Computed values

Task: estimate the r²SCAN+D3(BJ)-ATM result for orthorhombic Sn2OFBr (110) (space group Cmme) (film thickness 10.3 Å).
Answer: conduction band minimum below the vacuum level 3.06 eV

Task: estimate the rMS-RPBEl result for rhombohedral MgCdHg2Te4 (11-20) (space group R3m) (film thickness 11.5 Å).
Answer: conduction band minimum below the vacuum level 4.02 eV

Task: estimate the SCAN result for rhombohedral RbIrTe2 (11-20) (space group R-3m) (film thickness 10.3 Å).
Answer: conduction band minimum below the vacuum level 3.05 eV

Q: What does DFT (r2SCAN) give for the (110) surface of Ra2TlTaO6 (space group Fm-3m) (12.0 Å film) (remark: doubtful: the cell isn't fully relaxed)?
A: The conduction band minimum below the vacuum level is 4.91 eV.

Q: What does N12 give for tetragonal Rb2AsOF5 (100) (space group I4mm) (film thickness 8.9 Å)?
A: The conduction band minimum below the vacuum level is 2.67 eV.

Task: estimate the optPBE-vdW result for orthorhombic Hg5Se3Te2 (010) (space group Imm2) (film thickness 11.1 Å).
Answer: conduction band minimum below the vacuum level 5.01 eV

Task: estimate the HSEsol result for the (110) surface of M-type GdTaO4 (space group C2/c) (14.4 Å film).
Answer: conduction band minimum below the vacuum level 0.95 eV

Q: What does DFT-PBEsol give for tetragonal Cu4ZrS4 (001) (space group I-42m) (film thickness 21.4 Å)?
A: The conduction band minimum below the vacuum level is 4.63 eV.